[r2SCAN+rVV10] C9H16B10N2 (space group #2): hole mass (at 13° from the normal to the ab plane) = 3.4 m_e, hole mass (at 14° from a) = 14 m_e
[r2SCAN] CuNb2P (space group #11): states at the Fermi level = 0.31 per eV per atom
[r2SCAN+rVV10] NpZnBa2S5 (space group #36): electron effective mass = 16.00 m_e
[r2SCAN] PtPd3Ba4 (space group #25): states at the Fermi level per eV per atom of its element (Ba 5d) = 0.11, states at the Fermi level per eV per atom of its element (Pd 4d) = 0.042, states at the Fermi level per eV per atom of its element (Pt 5d) = 0.047